Simulation summary

1. Zr2Ga (P63/mmc), (11-20) surface, thickness t = 9.6 Å: GAM electronic density of states near the Fermi level (within about 0.2 eV) 1.173 states/eV per atom